Calculated properties

Crystal  Symmetry  Method  Result
C$_{30}$H$_{22}$N$_{6}$  No. 2  r2SCAN+rVV10 shifted to the HSE06 gap  refractive index at 589 nm (at 14° from a) 1.64; refractive index at 589 nm (nearly perpendicular to the ac plane) 1.94; refractive index at 589 nm (at 27° from c) 2.04
calcium iron iridium phosphide CaFeIrP$_{2}$  No. 119  r²SCAN  net magnetic moment 0.00 μB per atom